Simulation summary

With GGA-PBEsol, we obtain for NpMn₂Si₂ (space group #139) a calculated band gap of 0.0 eV.
With r²SCAN, we obtain for BaTi2O5 (space group Pnma) (+1.6% uniaxial strain along [010], other dimensions held) a mean distance to the nearest neighbour of 1.945 Å, a shortest distance from Ba to its first shell of neighbours of 2.744 Å and a longest distance from Ba to its first shell of neighbours of 3.094 Å.
Calculations on LaNi₄Si (space group #65) (with the lattice vectors of LaNi₄Co) with r²SCAN yield a mean distance to the nearest neighbour of 2.489 Å and a mean distance from the Si site to its 8 nearest neighbours of 2.420 Å.
With HSE, we obtain for MoPtCo (space group #11) a calculated band gap of 0.0 eV.
Calculations on Mg₂Ga₂O₅ (space group #194) with MACE-MPA-0 (machine-learned potential) (remark: without LO-TO splitting) yield a highest zone-center phonon frequency of 622 cm-1.
With GGA-PBEsol, we obtain for rutile-type RuO₂ ([100]–[001] shear strain: +2.25%) a reflectance at 589 nm of 42.05 %, a refractive index at 589 nm of 0.698, an extinction coefficient at 589 nm of 1.391, a refractive index at 193 nm of 2.275 and an extinction coefficient at 193 nm of 1.276.
With LDA, we obtain for VWB₄ (space group #47) (-1% axial strain in the [100] direction) a calculated band gap of 0.0 eV.
With GGA-PBEsol, we obtain for TaMoNiAl (space group #216) (uniaxial [001] strain of +1.5%, laterally clamped) a density of states within about 0.2 eV of the Fermi level of 0.514 states/eV per atom, a mean Fermi velocity of 2.317 10⁵ m/s, an energy relative to the unstrained cell of 2.636 meV/atom and a uniaxial stress, positive in tension of 4.062 GPa.
Calculations on Na₂TlInBr₄ (space group #74) with GGA-PBEsol yield an energy relative to the P2/m order with 46% unlike pairs of 1.596 meV/atom.
Calculations on Pd2In3Bi (space group Fmm2) with PET-OMat-S (machine-learned potential) yield a shear modulus (Hill average) of 25.19 GPa, a Young's modulus (Hill average) of 67.78 GPa, a Poisson's ratio (Hill average) of 0.345, a longitudinal speed of sound in a polycrystal of 3.337 km/s, a transverse speed of sound in a polycrystal of 1.623 km/s and an elastic Debye temperature of 193.2 K.
Calculations on anti-K2NiF4-type Sr₄Sb₂O with MACE-MPA-0 (machine-learned potential) yield a lowest optical phonon at the zone centre (negative if imaginary) of 63.96 cm⁻¹.
Calculations on Nb₂Pd (space group #129) with optB86b-vdW (remark: doubtful: it includes the strain energy of another functional's geometry) yield a formation energy of -0.2 eV/atom.